Calculated properties

- bixbyite In2O3 (space group #206), silicon substitutional on indium next to a titanium substitutional on indium, charge +2, on the In site with 6 O at 2.13 to 2.23 Å, atom: Si with 4 O at 1.68 to 1.69 Å, part of the defect: r2SCAN ΔSCF (remark: such values missed their lab check; the frozen core may make Si's shifts 10 to 20% too large) core-level Si 2p binding-energy shift (relative to Si on In's site at charge +1) -0.17 eV, initial-state part of the Si 2p shift (relative to Si on In's site at charge +1) -0.48 eV, final-state (screening) part of the Si 2p shift (relative to Si on In's site at charge +1) 0.31 eV
- Pt_3 on Si(111):CH3, one CH3 per outermost Si atom, most stable cluster geometry obtained, surface reaction not included: rev-vdW-DF2 (remark: the same calculation in r2SCAN+rVV10 missed its lab check; may include a change of the surface itself; includes the cost of undoing the adatoms' reaction with the surface; includes a reaction with the surface; rests on an intact structure that is metastable against reacting with the surface) binding energy per atom against isolated adatoms (positive if bound) -0.78 eV
- AlN(0001) with three F for every four top Al atoms, reaction Al(OCH3)2* + F* + Si(CH3)3(OCH3)(g) → Al(OCH3)3* + SiF(CH3)3(g) at a top Al atom (originally bonded to 3 N and 3 F), simulation cell with a 1.33 nm² cross-section parallel to the surface: r2SCAN+rVV10 (remark: not checked against measurements; a state may be metastable; the polar slab has an unscreened field) reaction energy of the ligand's uptake -0.45 eV
- layered hexagonal (held flat) AlN with Mg on 25% of the cation sites and Zr on 25% of the cation sites, with the dopants filling adjacent basal planes in turn, stress-free, Al24Mg12Zr12N48 cell: DFT-r2SCAN (remark: not checked against measurements) energy relative to the wurtzite phase 31.8 meV per formula unit
- aqueous half-reaction [TiOCl3(H2O)2]⁻ + H⁺ + e⁻ → [TiCl3(OH)(H2O)2]⁻: r2SCAN-D4/SMD//B3LYP-D4 with no outer waters (remark: the same calculation in ωB97M-V/SMD missed its lab check; the method's mean absolute error on like measurements is 0.26 V) standard reduction potential vs SHE -0.49 V
- clean Cu(111), In atom (in C2H6In; bonded to 2 C, and to 3 Cu of the surface) of the adsorbed product of the step InMe3 → InMe2* + Me*, 1.14 nm⁻² coverage: PBEsol ΔSCF on r2SCAN+rVV10 geometries (remark: its lab check passed, but had no case like this; its calibration, in a metal, may not carry over; the product may have lower forms) core-level In 3d5/2 binding energy (from the Fermi level, calibrated to one measured line) 443.71 eV
- α-quartz SiO2 (space group P3221), C on Si's site next to C on Si's site, in its lowest form at each charge: DD-r2SCAN (remark: the supercell may bias an open shell's anisotropy; not checked against measurements) lowest principal value of the elastic dipole (positive if it expands the crystal) (charge +1, Fermi level at the valence band top) -10.8 eV, middle principal value of the elastic dipole (positive if it expands the crystal) (charge +1, Fermi level at the valence band top) -4.1 eV, highest principal value of the elastic dipole (positive if it expands the crystal) (charge +1, Fermi level at the valence band top) -0.3 eV
- ordered Hf0.5Zr0.5O2 (space group #7), carbon substitutional on oxygen next to a silicon substitutional on hafnium, polar orthorhombic phase, Hf and Zr in alternate (001) planes, charge +2, at a 4-fold site of O, C1 symmetry, local vibrational mode: the 2nd highest of 3, mainly a stretch of O-Si: RPBE at r2SCAN's lattice (remark: its lab check passed, but had no case like this; may lie within the host's longitudinal optical band) harmonic wavenumber 803 cm-1
- gas-phase protolysis TiCp(OH)Cl2 + H2O → TiCp(OH)2Cl + HCl: r2SCAN-D4//ωB97X-D3(BJ) (remark: the same calculation in ωB97M-V missed its lab check on activation energies; the saddle lies below the separated products) activation enthalpy at 298 K (from separated reactants, singlet path) 19.8 kJ/mol
- SiI2 on the Si-terminated (110) surface of Mo3Si precovered with 5.9 O/nm², 1.35 nm² of surface per periodic cell: RPBE//rev-vdW-DF2 (remark: the same calculation in rev-vdW-DF2 missed its lab check on clean surfaces; the layer rearranges into a higher form than its reference, and a lower one may exist; an adsorbed state may be short-lived) adsorption energy (negative if bound) -1.31 eV, change in adsorption energy from the clean surface (positive if weaker) 0.50 eV
- wurtzite ZnO, nitrogen substitutional on oxygen next to an interstitial hydrogen atom, total spin moment of 1 μB in the +3 charge state and 0 μB in the +2 charge state: DD-r2SCAN (remark: one charge is never the lowest (negative U); the pair isn't bound at some charges; such barriers missed their lab check, and real ones can be far lower) Marcus capture barrier (electron capture at charge +3) 0.33 eV, classical capture barrier from the configuration-coordinate curves (hole capture at charge +2) 0.06 eV, Marcus capture barrier (hole capture at charge +2) 0.06 eV
- a-Al2O3 surface at a coverage of 7.2 F nm⁻², etch step HCl(g) → Cl (on 1 Al) + H (on 1 O), with the surface's O-Al and O-Al parted (HCl splitting its H-Cl bond, starting over Al and O), computational cell spanning 1.11 nm² in the surface plane: HSE06-D3(BJ)//r2SCAN+rVV10 (remark: not checked against measurements; one patch of a glass that a learned potential made; other bonds change too; the surface is metastable, as it has a lower form) energy of the same dissociation (from the separated reactants to its lowest product found, which may be bonded otherwise than in the equation) -1.52 eV
- (2×1)-reconstructed Si0.5Ge0.5(100) surface with every dimer atom capped by a single Cl, one impact of a neutral 25 eV Kr atom, incidence normal to the surface, impact site 0.1 Å from the uppermost Si atom, passing 0.64 Å from Cl sitting 1.9 Å above the top and 0.10 Å from Si sitting at the top, target at 0 K: r2SCAN molecular dynamics (remark: not checked against measurements; one trajectory, not a mean) kinetic energy of the reflected Kr 1.10 eV, share of its energy that the reflected Kr keeps 4.4 %, exit angle of the reflected Kr (from the normal) 12 degrees, scattering angle of the reflected Kr (from its incident direction) 168 degrees
- InAs (001) (beta2(2x4) reconstruction, otherwise clean), reaction Cl* → Cl(g) (desorption of a radical) at a surface As atom, a neighbouring As bears nothing, the dimer is a top one, 2.96 nm² cell: RPBE//r2SCAN+rVV10 (remark: not checked against measurements) desorption energy 1.80 eV
- reaction Ti(CH3)2Cp2* → Ti(CH3)2(Cp)* + (Cp)* on Si-terminated C54-TiSi2(111) precovered with 8.8 Cl per nm², 1.82 nm² of surface per periodic cell: harmonic transition-state theory on rev-vdW-DF2 (remark: this method missed its lab check on clean surfaces' barriers; the surface itself rearranges; the layer rearranges into a lower form than its reference; the barrier may be far too high, as the path may not begin at the reactant's lowest pose; counts from the reactant's rearranged layer; the top may be too high, as its layer is in a higher form than the reactant's; may include a further rebuilding of the surface; a lower path may have been missed; only an estimate, as no saddle converged; may be too fast, as any rise to the separated fragments isn't counted) log10 of the forward rate constant in s⁻¹ (200 °C) -6.9, log10 of the forward rate constant in s⁻¹ (300 °C) -3.4, log10 of the forward rate constant in s⁻¹ (400 °C) -0.9
- amorphous GaZnO_x (Ga/Zn = 5/1), Ga atom (with a share of the trapped electrons; neighbours O at 1.87, 1.97 and 2.02 Å; nearest metal Ga at 2.54 Å; 1.38 Å from the defect) at an O vacancy holding one H (charge -1; as H on metal; the missing O was bonded to 2 Ga and 1 Zn; nearest metals Ga at 1.4 Å, Ga at 1.8 Å, Zn at 2.8 Å, Ga at 3.2 Å and Ga at 3.3 Å): LAK ΔSCF on r2SCAN geometries (remark: not checked against measurements; a learned potential made the glass; metals trap two of the electrons; without the cell's charged background, about 0.2 eV higher per unit of positive charge) core-level Ga 2p binding-energy shift (relative to its element's mean in the defect-free film) -0.20 eV
- O vacancy with added F near the SiO2/GaN(1-100) interface, 0.7 angstroms inside the SiO2 (amorphous) from interface 1: DFT-HSE06 (remark: one site in one model) net spin moment (charge state 0) 1 μB, length of the F atom's shortest bond, to Si (charge state 0) 1.647 Å, intrinsic atomic orbital (IAO) charge of the F atom (charge state 0) -0.45 e, largest Hirshfeld spin of one atom, on Ga (charge state 0) 0.28 μB
- amorphous InGaZnO4 with a low mass density of 5.24 g cm⁻³, O atom (neighbours Zn at 1.87 Å (which has 4 O), In at 2.00 Å (4 O), In at 2.16 Å (6 O)), quenched, defect-free, sample ID 7, 1 eV broadening applied, energy calibrant: measured ZnO peak: LAK with a full core hole on r2SCAN geometries (remark: not checked against measurements; a learned potential made the glass) peak cross-section of the O K-edge absorption (1st of 4 peaks) 0.48 Mb, peak cross-section of the O K-edge absorption (2nd of 4 peaks) 0.86 Mb, peak cross-section of the O K-edge absorption (3rd of 4 peaks) 0.70 Mb, peak cross-section of the O K-edge absorption (4th of 4 peaks) 0.40 Mb
- cubic Y2O3 (space group Ia-3), Hf on Y's site next to interstitial O, charge 0, spin 1/2, on the Y site with 6 O at a mean 2.28 Å, about C1 symmetry, nucleus: O with 1 Hf at 2.11 Å, 1 O at 2.16 Å and 3 Y at 2.29 to 2.52 Å, part of the defect and with the most spin: r2SCAN on HSE06 geometries (remark: this charge is never the stable one) quadrupole coupling eQVzz/h of ¹⁷O -9.86 MHz, net spin on the atom (in its Voronoi cell) 0.567 electrons
- TiSi (space group #62), vacancy-mediated migration of calcium, Si-site substitution plus Si vacancy, b < c < a cell convention, element-rich limits at the elemental phases or spontaneous vacancy onset, ignoring other compounds: RPBE on r2SCAN geometries (remark: the same calculation in r2SCAN missed its lab check; diffusion in real samples may be far faster) activation energy of diffusion with equilibrium vacancies (Ti-rich) 2.19 eV, activation energy of diffusion with equilibrium vacancies (Si-rich) 3.67 eV
- bimolecular gas-phase insertion step SiCl2 + SnCl2 → Sn(SiCl3)Cl: ωB97X-D3(BJ) Sn-Cl distance (broken bond, in the product) 3.87 Å, Sn-Cl Mayer bond order (broken bond, in the product) 0.04, Sn-Si distance (new bond in the product) 2.61 Å, Sn-Si Mayer bond order (new bond in the product) 0.89, Si-Cl distance (new bond in the product) 2.05 Å, Si-Cl Mayer bond order (new bond in the product) 1.17
- Ir(C2H4)2Cp/N2H4 thermal ALD process for Ir on Ir(100), doses: 10 Pa for 2 s then 100 Pa for 10 s, with 5 s purges: a mean-field microkinetic model on r2SCAN+rVV10//rev-vdW-DF2 (worse than guessing on published processes) (remark: this model missed its lab check; the model has no sink for the precursor's carbon, so any that stays limits growth; self-limited growth) net Ir growth per cycle (400 °C) 0.94 atoms/nm²
- clean Mo(110), band of the scissor of CH2 bonded to two Mo and O (one mode per cell) at the reacting site after the step OMe* → H2C=O* + H* (earlier: OMe is adsorbed alone), cell covering 1.1 square nanometres: rev-vdW-DF2 (remark: not checked against measurements; the product may have lower forms) infrared intensity (per cell, field normal to the surface) 2.8 km/mol
- bare β-Si3N4 (0001) surface, surface Si atom (bonded to 3 N, and to As of the adsorbate; 0.3 Å below the adsorbate-free surface's top heavy atom) beside reacted AsH3 (split into AsH (on N and Si), H (on Si) and H (on N)), 0.67 nm⁻² coverage: PBEsol ΔSCF on r2SCAN+rVV10 geometries (remark: its lab check passed, but had no case like this; the surface is metastable, as it has a lower form; other products may be lower) core-level Si 2p3/2 binding energy (from the vacuum level of the adsorbate-free surface, calibrated to one measured line) 106.57 eV, core-level Si 2p3/2 binding-energy shift (relative to the substrate's own line) -0.15 eV